Computed values

compound  symmetry  functional  remark  excess enthalpy over a mechanical mixture of P-43m Ba3SiO5 and P-43m Ca3SiO5 [meV atom⁻¹]
BaCa2O5Si  P-42m  HSE06  doubtful: it includes the strain energy of another functional's geometry  65.47